Task: estimate the r²SCAN+rVV10 result for CaSbS₂F [No. 129].
Answer: enthalpy of formation -1.9 eV/atom

Q: What does r2SCAN give for K₃Gd(BO₃)₂ [No. 58]?
A: The enthalpy of formation is -2.7 eV/atom.